DFT results

1. cross-layer V_S–P_S complex in freestanding single-layer 2H-MoS$_2$: HSE06 hybrid DFT (remark: a lower bound, as the guest's own compounds aren't counted; not checked against measurements) charge-neutral formation energy, Mo-rich limit, P from black phosphorus 1.83 eV, charge-neutral formation energy, S-rich limit, P from black phosphorus 4.75 eV